When Bi_{Ba} in rhombohedral barium metatitanate in R3m, No. 160 is calculated with DFT-r2SCAN, the nearest-neighbor Bi-O distance (charge state +1) is 2.28 Å, the off-center displacement of Bi (charge state +1) is 0.58 Å, the nearest-neighbor Bi-O distance (charge state 0) is 2.28 Å and the off-center displacement of Bi (charge state 0) is 0.57 Å.